Calculated properties

Calculations on Re on Se's site in free-standing monolayer 2H-WSe2 with dielectric-dependent range-separated hybrid r2SCAN yield a q at E_F = E_VBM + E_g/2 of 0.00 e, a largest stable q (signed) of 1 e and a lowest thermodynamically stable charge state of -1 e.

Calculations on zirconium atom replacing molybdenum next to a missing selenium atom in a free-standing 2H-MoSe2 monolayer with HSE06 yield a q at E_F = E_VBM + E_g/2 of -1 e, a largest stable q (signed) of 0.00 e and a lowest thermodynamically stable charge state of -2 e.

With dielectric-dependent range-separated hybrid r2SCAN, we obtain for Sn substitutional at the Mo site of freestanding single-layer 2H-MoS2 a q at E_F = E_VBM + E_g/2 of 0.00 e, a largest stable q (signed) of 1 e and a lowest thermodynamically stable charge state of -2 e.